Calculated properties

According to rev-vdW-DF2, the reaction Rh(C2H5)Cl2* + H* → RhCl2* + C2H6* on Rh(111) has a Rh-C distance in the transition state (breaking bond) of 2.16 Å, a C-H distance in the transition state (forming bond) of 1.63 Å, a magnitude of the transition state's imaginary frequency (rigid slab) of 775 cm-1, a net Bader charge on the adsorbate in the transition state of -0.37 e and a zero-point correction to the forward barrier of 0.04 eV. According to rev-vdW-DF2, the reaction Rh(C2H4)2* → Rh(C2H4)* + C2H4* on Si-terminated MnP-type RhSi(011) (axes b < a < c) has a Rh-C distance in the transition state (breaking bond) of 3.25 Å, a magnitude of the transition state's imaginary frequency (rigid slab) of 79 cm-1, a net Bader charge on the adsorbate in the transition state of -0.76 e and a zero-point correction to the forward barrier of -0.08 eV. At the rev-vdW-DF2 level, the reaction RhCl(CO)* → RhCl* + CO* on Al/Rh-terminated RhAl(110) shows a Rh-C distance in the transition state (breaking bond) of 2.59 Å, a magnitude of the transition state's imaginary frequency (rigid slab) of 155 cm-1, a net Bader charge on the adsorbate in the transition state of -1.48 e and a zero-point correction to the forward barrier of -0.03 eV.